ScIr$_6$Si$_4$ (space group P$\bar{6}$m2, #187) by r2SCAN -> Sc 3d partial density of states at the Fermi level per eV per Sc atom 0.23, Ir 5d partial density of states at the Fermi level per eV per Ir atom 0.35, Si 3p partial density of states at the Fermi level per eV per Si atom 0.092
HgGaSbTe (space group R3m) by r²SCAN+rVV10 -> Hg 5d partial density of states at the Fermi level per eV per Hg atom 0.00, Ga 4s partial density of states at the Fermi level per eV per Ga atom 0.00, Ga 4p partial density of states at the Fermi level per eV per Ga atom 0.00, Sb 5s partial density of states at the Fermi level per eV per Sb atom 0.00, Sb 5p partial density of states at the Fermi level per eV per Sb atom 0.003, Te 5s partial density of states at the Fermi level per eV per Te atom 0.00
LaPt4In (space group F-43m) by r2SCAN -> La 5d partial density of states at the Fermi level per eV per La atom 0.27, La 4f partial density of states at the Fermi level per eV per La atom 0.064, Pt 5d partial density of states at the Fermi level per eV per Pt atom 0.38, In 5s partial density of states at the Fermi level per eV per In atom 0.029, In 5p partial density of states at the Fermi level per eV per In atom 0.55
Ni14ZnSn (space group P4/mmm) by r2SCAN -> Ni 3d partial density of states at the Fermi level per eV per Ni atom 1.10, Zn 3d partial density of states at the Fermi level per eV per Zn atom 0.014, Sn 5s partial density of states at the Fermi level per eV per Sn atom 0.051, Sn 5p partial density of states at the Fermi level per eV per Sn atom 0.25
Sc2TiRu2 (space group Cmmm) by r2SCAN -> Sc 3d partial density of states at the Fermi level per eV per Sc atom 0.56, Ti 3d partial density of states at the Fermi level per eV per Ti atom 0.23, Ru 4d partial density of states at the Fermi level per eV per Ru atom 0.17
Zr$_6$GeAs$_3$P$_2$ (space group C2/m, #12) by r2SCAN -> Zr 4d partial density of states at the Fermi level per eV per Zr atom 0.66, Ge 4s partial density of states at the Fermi level per eV per Ge atom 0.006, Ge 4p partial density of states at the Fermi level per eV per Ge atom 0.10, As 4s partial density of states at the Fermi level per eV per As atom 0.007, As 4p partial density of states at the Fermi level per eV per As atom 0.11, P 3p partial density of states at the Fermi level per eV per P atom 0.066
Ni$_3$Bi$_4$ (space group C2/m, #12) by r2SCAN -> Ni 3d partial density of states at the Fermi level per eV per Ni atom 0.56, Bi 6s partial density of states at the Fermi level per eV per Bi atom 0.048, Bi 6p partial density of states at the Fermi level per eV per Bi atom 0.45
Ba$_2$GeN (space group Pnma, #62) by r²SCAN+rVV10 -> Ba 5d partial density of states at the Fermi level per eV per Ba atom 0.51, Ge 4s partial density of states at the Fermi level per eV per Ge atom 0.017, Ge 4p partial density of states at the Fermi level per eV per Ge atom 1.13, N 2p partial density of states at the Fermi level per eV per N atom 0.53
Sc$_2$Mg$_3$Co$_2$ (space group Cmmm, #65) by r2SCAN -> Sc 3d partial density of states at the Fermi level per eV per Sc atom 0.51, Co 3d partial density of states at the Fermi level per eV per Co atom 0.32
La6BiSb3Te2 (space group C2/m) by r²SCAN+rVV10 -> Te 5s partial density of states at the Fermi level per eV per Te atom 0.002, Te 5p partial density of states at the Fermi level per eV per Te atom 0.058
V$_5$Zn (space group Cmmm, #65) by r2SCAN -> V 3d partial density of states at the Fermi level per eV per V atom 0.82, Zn 3d partial density of states at the Fermi level per eV per Zn atom 0.021
La6Zn5Sn (space group Cmmm) by r2SCAN -> La 5d partial density of states at the Fermi level per eV per La atom 1.58, La 4f partial density of states at the Fermi level per eV per La atom 0.15, Zn 3d partial density of states at the Fermi level per eV per Zn atom 0.019, Sn 5s partial density of states at the Fermi level per eV per Sn atom 0.044, Sn 5p partial density of states at the Fermi level per eV per Sn atom 0.65
Sc$_3$Pd (space group Cmcm, #63) by r2SCAN -> Sc 3d partial density of states at the Fermi level per eV per Sc atom 0.87, Pd 4d partial density of states at the Fermi level per eV per Pd atom 0.090
Ba4Ge5Si2 (space group P2/m) by r2SCAN -> Ba 5d partial density of states at the Fermi level per eV per Ba atom 0.43, Ge 4s partial density of states at the Fermi level per eV per Ge atom 0.043, Ge 4p partial density of states at the Fermi level per eV per Ge atom 0.30, Si 3p partial density of states at the Fermi level per eV per Si atom 0.25
Y$_{10}$Si$_3$Sb$_3$ (space group P$\bar{6}$2m, #189) by r2SCAN -> Y 4d partial density of states at the Fermi level per eV per Y atom 0.87, Si 3p partial density of states at the Fermi level per eV per Si atom 0.083, Sb 5s partial density of states at the Fermi level per eV per Sb atom 0.006, Sb 5p partial density of states at the Fermi level per eV per Sb atom 0.064
MoPt2Cu (space group P4/mmm) by r2SCAN -> Mo 4d partial density of states at the Fermi level per eV per Mo atom 0.90, Pt 5d partial density of states at the Fermi level per eV per Pt atom 0.42, Cu 3d partial density of states at the Fermi level per eV per Cu atom 0.16
ScIr$_2$PdB (space group P4/mmm, #123) by r2SCAN -> Sc 3d partial density of states at the Fermi level per eV per Sc atom 0.039, Ir 5d partial density of states at the Fermi level per eV per Ir atom 0.10, Pd 4d partial density of states at the Fermi level per eV per Pd atom 0.17, B 2p partial density of states at the Fermi level per eV per B atom 0.086
ScAuZn$_2$ (space group F$\bar{4}$3m, #216) by r2SCAN -> Sc 3d partial density of states at the Fermi level per eV per Sc atom 0.94, Au 5d partial density of states at the Fermi level per eV per Au atom 0.068, Zn 3d partial density of states at the Fermi level per eV per Zn atom 0.009
V$_3$Mn$_2$Al$_2$ (space group R$\bar{3}$m, #166) by r2SCAN -> V 3d partial density of states at the Fermi level per eV per V atom 0.30, Mn 3d partial density of states at the Fermi level per eV per Mn atom 0.17, Al 3p partial density of states at the Fermi level per eV per Al atom 0.052
LiCoGa$_5$ (space group P4/mmm, #123) by r2SCAN -> Co 3d partial density of states at the Fermi level per eV per Co atom 0.74, Ga 4s partial density of states at the Fermi level per eV per Ga atom 0.062, Ga 4p partial density of states at the Fermi level per eV per Ga atom 0.25
Zr$_2$Fe$_3$Co (space group R$\bar{3}$m, #166) by r2SCAN -> Zr 4d partial density of states at the Fermi level per eV per Zr atom 0.71, Fe 3d partial density of states at the Fermi level per eV per Fe atom 0.52, Co 3d partial density of states at the Fermi level per eV per Co atom 0.54
Y$_2$Cu$_3$AgGe$_4$ (space group P$\bar{4}$m2, #115) by r2SCAN -> Y 4d partial density of states at the Fermi level per eV per Y atom 0.55, Cu 3d partial density of states at the Fermi level per eV per Cu atom 0.15, Ag 4d partial density of states at the Fermi level per eV per Ag atom 0.11, Ge 4s partial density of states at the Fermi level per eV per Ge atom 0.041, Ge 4p partial density of states at the Fermi level per eV per Ge atom 0.40
TiV$_2$Se$_6$ (space group C2/m, #12) by r²SCAN+rVV10 -> Ti 3d partial density of states at the Fermi level per eV per Ti atom 0.25, V 3d partial density of states at the Fermi level per eV per V atom 0.58, Se 4p partial density of states at the Fermi level per eV per Se atom 0.14
Hf$_2$InN (space group R3m, #160) by r2SCAN -> Hf 5d partial density of states at the Fermi level per eV per Hf atom 0.53, In 5s partial density of states at the Fermi level per eV per In atom 0.016, In 5p partial density of states at the Fermi level per eV per In atom 0.15, N 2p partial density of states at the Fermi level per eV per N atom 0.050